Q: What does ωB97M-V//ωB97X-D3(BJ) give for the vapor-phase elimination of atomic Br from TaClBr3 to give TaClBr2 (remark: not checked against measurements; a ground state's spin is unsure)?
A: The bond dissociation energy at 0 K is 3.70 eV.

Task: estimate the RPBE//rev-vdW-DF2 result for cyclo[C(CCH3)CHCH(O)CHCH]_ads → cyclo[C(CCH2)CHCH(O)CHCH]_ads + H_ads at the ruthenium (10-11) surface (remark: not checked against measurements).
Answer: reaction energy relative to isolated adsorbed species, without coadsorbate interactions -0.13 eV

Q: What does HSE06+D3(BJ)//r²SCAN+rVV10 give for Ir_4 on low-temperature (α) cristobalite SiO2(101), 4.9 F·nm⁻² (most stable structure located, not reacted with the substrate) (remark: the same calculation in r2SCAN+rVV10 missed its lab check; rests on an intact structure that is metastable against reacting with the surface)?
A: The binding energy per atom relative to free atoms (positive = bound) is 3.12 eV and the dissociation energy into adsorbed 2-atom and 2-atom clusters is 3.97 eV.

Task: estimate the r²SCAN+rVV10//rev-vdW-DF2 result for Rh(C2H4)2(acac) adsorbed on Rh(111) precovered with 23.5 B per nm² (1.57 nm² cell, acac: acetylacetonate) (remark: the same calculation in rev-vdW-DF2 missed its lab check on clean surfaces; an adsorbed state may be short-lived; it may split as it lands; the layer has a lower arrangement that the search missed; the search may have missed a lower arrangement of the layer; the slab's lower magnetic state isn't used; it binds differently on the clean surface).
Answer: adsorption energy relative to that on the clean surface (positive = destabilized) 0.94 eV

Task: estimate the r²SCAN-D4/SMD//B3LYP-D4 result for the aqueous cleavage of the B-O bond of B(OH)2-OSi(OH)3 (a cluster model of borosilicate glass) by NH2OH (by its O) (3 further explicit waters, etchant at 1 mol/L, associative path) (remark: this method missed its lab check).
Answer: relative Gibbs energy of the pre-reactive complex (25 °C, separated reactants as zero) 7.2 kJ mol⁻¹, G_rel of the 1st TS (forming B–O bond, 25 °C, zero at separated reactants) 28.8 kJ mol⁻¹, relative Gibbs energy of intermediate 1 (adduct, 25 °C, separated reactants = 0) -4.5 kJ mol⁻¹, ΔG‡(TS2, H transfer) measured from the separated reactants at 25 °C 35.8 kJ mol⁻¹, free energy of intermediate 2 (an adduct) with respect to the isolated reactants at 25 °C 37.9 kJ mol⁻¹ and Gibbs free energy of TS3 (B-O bond cleavage) relative to the separated reactants at 25 °C 42.2 kJ mol⁻¹

Task: estimate the HSE06 hybrid DFT result for the Si dangling bond with one back bond each to Ge, O and Si near the SiO2/Si0.5Ge0.5(001) interface (Si0.5Ge0.5 strained to Si) (0.7 Å into the Si0.5Ge0.5 from interface 2, total charge +1, reaction: Si-H → bare Si + H in a nearby bond) (remark: one path at one site in one model; the products have a lower arrangement; this method missed its lab check).
Answer: barrier height for the reverse reaction 0.22 eV

Task: estimate the ωB97M-V//r²SCAN+rVV10 result for an inhibitor layer of 1,2-ethanedithiol (bound by ethanedithiol + OH* → C2H5S2* + H2O) on a-HfO2 (6.7 OH/nm²) (surface cell area 1.19 nm²) (remark: r2SCAN+rVV10 missed its lab check on layers' densities and losses; one patch of a glass that a learned potential made; the full layer is unfavourable at 200 °C and 100 Pa).
Answer: reaction energy per additional molecule on increasing the coverage from 2.5 to 3.3 nm⁻² 0.21 eV and reaction energy per additional molecule on increasing the coverage from 3.3 to 4.2 nm⁻² 0.79 eV

Task: estimate the LAK on r²SCAN geometries result for an In atom (bonded to 5 O and 1 H; to 6 O without the defect; 2.20 Å from the defect) at an O vacancy holding one H (charge +1; as H on metal; the missing O was bonded to 2 In, 1 Ga and 1 Zn; nearest metals In at 2.1 Å, Ga at 2.1 Å, In at 2.2 Å, Zn at 2.4 Å and Zn at 3.4 Å) in amorphous In-Ga-Zn-O (In:Ga:Zn = 4:1:1) (remark: such values missed their lab check, which had only other elements; a learned potential made the glass).
Answer: indium-115 quadrupolar coupling C_Q -261 MHz

Task: estimate the optB88-vdW//rev-vdW-DF2 result for H atom adsorbed on PtSi(011), Si-terminated, in the setting with b < a < c (remark: the same calculation in rev-vdW-DF2 missed its lab check).
Answer: energy of formation from H2(g) -0.64 eV

Q: What does PBE0-D3(BJ) give for the gas-phase reaction SnCl3(StBu) → SnCl3(SH) + Me2C=CH2 (remark: not checked against measurements)?
A: The single-step barrier height in enthalpy at 298 K is 168.8 kJ mol⁻¹ and the S_TS − S_reactants at 298 K and 1 bar, single step is 20 J/(mol K).

Q: What does rev-vdW-DF2 give for the band of the scissor of NH2 bonded to Si (9 modes per cell) on β-Si3N4(0001) functionalized with NH2 at 6.0/nm² and NH at 6.0/nm² (1.5 nm² surface cell) (remark: not checked against measurements)?
A: The infrared intensity per cell for polarization perpendicular to the surface is 270 km/mol.

Task: estimate the r²SCAN + Boltzmann transport with a constant mean free path result for Os2B3 [P63/mmc] (r2SCAN structure) (remark: not checked against measurements).
Answer: three-axis average of the transverse orbital MR at a field-mean free path product of 100 T nm 0.41 %, three-axis average of the transverse orbital MR at a field-mean free path product of 1000 T nm 17 %, orbital Δρ/ρ (B ∥ I, three-axis average, Bℓ = 100 T nm) 0.13 % and orbital Δρ/ρ (B ∥ I, three-axis average, Bℓ = 1000 T nm) 3.6 %

Q: What does ωB97M-V without VV10//ωB97X-D3(BJ) give for gaseous Zn(O2CH) (name: (formato)zinc) (remark: not checked against measurements)?
A: The mean static electronic polarizability ⟨α⟩ is 7.46 Å^3.

Q: What does r²SCAN with a full core hole give for an O atom (neighbours Zn at 2.02 Å (which has 4 O), Zn at 2.04 Å (4 O), Zn at 2.05 Å (4 O), In at 2.20 Å (5 O); 2.07 Å from the defect) at an O vacancy (charge +2; the missing O was bonded to 1 In and 3 Zn; nearest metals Zn at 1.9 Å, In at 2.6 Å, Zn at 2.7 Å, Zn at 2.7 Å and Zn at 3.1 Å) in amorphous In-Zn oxide (In:Zn = 1:3) (1 eV broadening, energy scale calibrated to ZnO's measured peak) (remark: not checked against measurements; a learned potential made the glass)?
A: The cross section at the 1st of 3 maxima in the O K-edge NEXAFS spectrum is 1.09 Mb, the O K-edge XAS peak cross-section (peak 2 of 3) is 0.52 Mb and the oxygen K-edge X-ray absorption cross section at peak 3 of 3 is 0.57 Mb.

Task: estimate the r2SCAN meta-GGA result for interstitial hydrogen in amorphous indium zinc oxide (In:Zn = 5:1) (sample #7, 174 atoms) (remark: a learned potential made the glass; not checked against measurements; the RPA puts such levels lower in energy; the trap may ionise in a larger cell).
Answer: +1/-1 transition level depth below the conduction band edge, from the global-minimum site of each charge state -1.20 eV

Task: estimate the GGA-PBEsol result for Pb-doped, O-deficient anatase TiO2 (1 Pb_Ti + 1 V_O in 8 f.u.) (T = 0 K, single domain, strain fixed at the zero-stress geometry, most favorable configuration found, SG Cm, ideal anatase cell axes, a ≤ b) (remark: the same calculation in r2SCAN+rVV10 missed its lab check; the anatase cell is partly reconstructed; the cell is polar, so this may be a frozen ferroelectric's response).
Answer: Tr(ε_static)/3 33.7, static ε_r (E ∥ a) 42.3, b-axis static dielectric constant 34.5 and c-axis static dielectric constant 24.2

Task: estimate the LAK on r²SCAN geometries result for a Ga atom (bonded to 4 O at 1.84 to 1.87 Å) in amorphous In-Ga-Zn oxide (In:Ga:Zn = 1:3:6) (defect-free, quenched sample 1) (remark: such values missed their lab check; a learned potential made the glass).
Answer: nuclear quadrupole coupling constant C_Q of ⁷¹Ga 12.5 MHz

Q: What does r2SCAN meta-GGA give for SiC [P6_3mc] (4H, uniaxial tensile stress along [2-1-13]) (remark: not checked against measurements)?
A: The ε_eng at peak tensile stress is 16.5 %.

Q: What does transition-state theory on r²SCAN+rVV10 give for the reaction MoOCl4 → MoOCl3* + Cl* at a full inhibitor layer of butanethiol (bound by BuSH → C4H9S* + ½ H2; 5.6 per nm²) on TiN (100), bare (lateral cell area 1.78 nm², under 10 Pa of gas) (remark: not checked against measurements; from a constrained structure, not a true saddle; its electronic state is in doubt; the adsorbed precursor is ionized, so this holds only at about one per cell; the inhibitors move aside, over an unknown barrier; the reference layer relaxed to a lower form; with estimated vibrations)?
A: The log10(ν / s⁻¹) of the reaction out of the adsorbed state at 400 °C is 10.9 and the log10 of the rate constant from the adsorbed state in s⁻¹ at 400 °C is -6.7.

Q: What does r²SCAN with half a core hole give for an O atom (of a hydroxyl; neighbours Zn at 1.99 Å (which has 4 O), In at 2.13 Å (5 O), Zn at 2.41 Å (5 O); H at 1.000 Å; 1.0 Å from the defect) at interstitial H (charge +1; as a hydroxyl; nearest metals Zn at 2.4 Å, Zn at 2.4 Å, In at 2.6 Å, Zn at 2.8 Å and Zn at 2.9 Å) in amorphous In-Ga-Zn-O (In:Ga:Zn = 3:1:1) (remark: such values missed their lab check; a learned potential made the glass)?
A: The O K-edge NEXAFS onset shift referenced to the same atom without the defect is 1.83 eV and the ΔE_centroid (O K-edge XAS, relative to the same atom without the defect) is 1.48 eV.

Task: estimate the a collision-limit estimate on ωB97M-V//PBE0-D3(BJ) result for the gas-phase reaction BH2(OMe) → BH(OMe) + H (remark: not checked against measurements).
Answer: maximum possible log10 k∞ at 200 °C, k∞ in s⁻¹ -31.7, maximum possible log10 k∞ at 300 °C, k∞ in s⁻¹ -23.2 and maximum possible log10 k∞ at 400 °C, k∞ in s⁻¹ -17.2

Task: estimate the RPBE//rev-vdW-DF2 result for α-Ta2C (remark: not checked against measurements).
Answer: temperature-dependent free energy of formation evaluated at 200 °C in the harmonic approximation -0.598 eV/atom, temperature-dependent free energy of formation evaluated at 300 °C in the harmonic approximation -0.593 eV/atom and temperature-dependent free energy of formation evaluated at 400 °C in the harmonic approximation -0.588 eV/atom

Task: estimate the r²SCAN+rVV10 result for a 7-layer stack of MoS2 in AbA BcB CaC AbA BcB CaC AbA stacking (sites lettered from the bottom, anions in capitals) (remark: not checked against measurements).
Answer: interlayer binding energy E_b per interface 22.20 meV Å⁻²

Task: estimate the ωB97M-V//ωB97X-D3(BJ) result for the gas-phase dissociation MgBr(NH2)⁺ → MgBr⁺ + NH2 (remark: not checked against measurements).
Answer: 0 K dissociation energy 2.20 eV